Task: estimate the LAK on r2SCAN geometries result for a Zn atom (bonded to 4 O; 3.94 Å from the defect) at interstitial H (charge +1; as a hydroxyl; nearest metals Zn at 2.2 Å, Ga at 2.4 Å, In at 2.7 Å, Ga at 2.8 Å and In at 2.9 Å) in non-crystalline InGaZnO$_{4}$ (remark: such values missed their lab check; a learned potential made the glass).
Answer: QCC C_Q for Zn-67 -13.5 MHz